[r²SCAN] TaVWMo (F-43m): absorption of a small sphere in water (400 to 700 nm) = 11 μm²/μm³, absorption of a small sphere in water (700 to 1350 nm) = 4.8 μm²/μm³
[r²SCAN] Mg5Pd6Sn (Cmmm): states at Fermi level with spin-orbit coupling = 0.36 per eV per atom
[r²SCAN+U] CsAgFeF6 (Pnma): field gradient Vzz (Cs) = -3.29 ×10²¹ V/m², field gradient's asymmetry (Cs) = 0.79, quadrupole coupling size (Cs) = 0.273 MHz, highest NQR line (Cs) = 0.055 MHz, field gradient Vzz (Ag) = 22.3 ×10²¹ V/m², field gradient's asymmetry (Ag) = 0.26
[r²SCAN] K2Cu2HfS4 (C2/m): formation energy = -1.28 eV per atom
[r²SCAN] CaAg3Al2 (P6/mmm): states at the Fermi level per eV per atom of its element (Ca 3d) = 0.50, states at the Fermi level per eV per atom of its element (Ag 4d) = 0.047, states at the Fermi level per eV per atom of its element (Al 3p) = 0.42
[r²SCAN] LiEuW2O8 (P2/c): calculated least direct gap = 0.54 eV, calculated band gap with spin-orbit coupling = 0.54 eV
[r²SCAN] BaPuO2N (P4/mmm): mean Bader charge (Ba) = 1.56 e, mean Bader charge (Pu) = 2.32 e, mean Bader charge (O) = -1.28 e, mean Bader charge (N) = -1.33 e
[r²SCAN] LaIn3 (I4/mmm): states at the Fermi level = 0.59 per eV per atom
[r²SCAN] SrAgGa2Si (Imm2): absorption of a small sphere in water (400 to 700 nm) = 11 μm²/μm³, absorption of a small sphere in water (700 to 1350 nm) = 7.2 μm²/μm³
[r²SCAN+U+rVV10] NiMn5O12 (C2/m): elastic constant (C44) = 12.8 GPa, elastic constant (C55) = 12.9 GPa, elastic constant (C66) = 154 GPa, elastic constant (C15) = 5.3 GPa, elastic constant (C25) = -5.2 GPa, elastic constant (C35) = 0.0 GPa
[r²SCAN] LiCdSbF6 (P312), antimony-121 Mössbauer spectra: isomer shift against InSb (Sb) = -12.69 mm/s, quadrupole coupling (Sb) = 0.51 mm/s, field gradient Vzz (Sb) = -1.17 ×10²¹ V/m², field gradient's asymmetry (Sb) = 0.00
[r²SCAN] Mn2Co2NiPtGa2 (P-4m2): wavelength (dip in reflectance) = 460 nm, reflectance (dip in reflectance) = 43 %
[r²SCAN] Sr2MgAu3Sn4 (P-4m2): colour CIELAB (L*) = 75, colour CIELAB (a*) = 1, colour CIELAB (b*) = 0.00, colour CIELAB (C*) = 1
[r²SCAN] Nb4Cr2Ga3C3 (C2/c): largest spin moment within a sphere = 1.95 μB, best other order less best altermagnet = -92 meV per magnetic atom
[r²SCAN] ZnH2Se2O8 (P21/c): formation energy = -0.89 eV per atom
[r²SCAN] LaSnO (P4/nmm): electrons per atom (filled shells, Sn 5p) = 2.7, band centre from the Fermi level (filled shells, Sn 5p) = -1.96 eV, electrons per atom (filled shells, O 2p) = 4.7, band centre from the Fermi level (filled shells, O 2p) = -4.30 eV